Calculated properties

At the DFT (r2SCAN) level, C15 Pt2Ca shows a net magnetization of 0.00 Bohr magnetons per atom.